Compound; Space group; Case; Functional; Result
AlBaLi2S4; I222, #23; with the lattice vectors of BaAg2AlS4; r²SCAN; "nearest-neighbor distance averaged over all atoms 2.447 angstrom; mean distance between the lithium site and the 4 closest atoms 2.572 angstrom"
AgAl2LiSe4; I-42m, #121; sheared by +5.4% between the [110] and [001] axes; r²SCAN; "nearest-neighbor distance averaged over all atoms 2.447 angstrom; minimum distance from Al to its nearest neighbors 2.403 angstrom; largest Al–ligand distance in the first coordination shell 2.423 angstrom"
wurtzite MgTe; P63mc; +1.5% shear strain between [11-20] and [0001]; r²SCAN; "nearest-neighbor distance averaged over all atoms 2.795 angstrom; minimum distance from Te to its nearest neighbors 2.795 angstrom; largest Te–ligand distance in the first coordination shell 2.803 angstrom"
AuBa2N; R-3m, #166; with the lattice vectors of Sr2AuN; HSE06; "nearest-neighbor distance averaged over all atoms 2.810 angstrom; mean distance between the barium site and the 3 closest atoms 2.669 angstrom"
Sr2LuWO6; C2/m; +4.5% shear strain between [100] and [010]; r²SCAN; "nearest-neighbor distance averaged over all atoms 2.103 angstrom; minimum distance from Lu to its nearest neighbors 2.171 angstrom; largest Lu–ligand distance in the first coordination shell 2.192 angstrom"
S3Se2TeTi3; R3, #146; with the lattice vectors of Hf3S3Se2Te; r2SCAN+D3(BJ); "nearest-neighbor distance averaged over all atoms 2.526 angstrom; mean distance between the titanium site and the 6 closest atoms 2.574 angstrom"
zinc pyroarsenate (Zn2As2O7); C2/m, #12; with the lattice vectors of Mn2As2O7; PBEsol; "nearest-neighbor distance averaged over all atoms 1.776 angstrom; mean distance between the zinc site and the 6 closest atoms 2.160 angstrom"
aluminum niobate (AlNbO4); I-4m2, #119; under biaxial strain of +2% in the (001) plane, other dimensions fixed; r²SCAN; "nearest-neighbor distance averaged over all atoms 1.946 angstrom; minimum distance from Al to its nearest neighbors 1.912 angstrom; largest Al–ligand distance in the first coordination shell 1.976 angstrom"
Br6In2RbY; R3, #146; with the lattice vectors of RbYIn2Cl6; PBEsol; "nearest-neighbor distance averaged over all atoms 2.865 angstrom; average first-shell bond length around the Br site 2.756 angstrom"
AgAl; Cmcm, #63; with the lattice vectors of AgSn; r²SCAN; "nearest-neighbor distance averaged over all atoms 2.732 angstrom; mean distance between the aluminum site and the 7 closest atoms 3.016 angstrom"
Br5IInNa2Y; P1, #1; with the lattice vectors of Na2InSbIBr5; r²SCAN; "nearest-neighbor distance averaged over all atoms 2.889 angstrom; mean distance between the yttrium site and the 6 closest atoms 2.852 angstrom"
BaCdLa2O5; Immm, #71; with the lattice vectors of BaMgLa2O5; r²SCAN; "nearest-neighbor distance averaged over all atoms 2.294 angstrom; mean distance between the cadmium site and the 2 closest atoms 1.945 angstrom"
Sb4AlNAs4; I-4; +1% uniaxial strain along [110], other dimensions held; r²SCAN; "nearest-neighbor distance averaged over all atoms 2.351 angstrom; minimum distance from As to its nearest neighbors 2.454 angstrom; largest As–ligand distance in the first coordination shell 2.689 angstrom"
TiSnPtS6; P3m1; on the lattice of TiSnPtSe6; r2SCAN+D3(BJ); "nearest-neighbor distance averaged over all atoms 2.504 angstrom; mean distance between the sulfur site and the 3 closest atoms 2.504 angstrom"
ScAu5; P4/mmm; on the lattice of YAu5; r²SCAN; "nearest-neighbor distance averaged over all atoms 2.888 angstrom; mean distance between the scandium site and the 10 closest atoms 2.952 angstrom"
Cl6IrK2Li; I4/m, #87; with the lattice vectors of Rb2LiIrCl6; PBEsol; "nearest-neighbor distance averaged over all atoms 2.538 angstrom; mean distance between the potassium site and the 12 closest atoms 3.480 angstrom"